DFT results

compound, symmetry, theory, heat of formation [eV/atom]
BaSr2PbSb2O, I4mm, hybrid DFT (HSE06), -1.39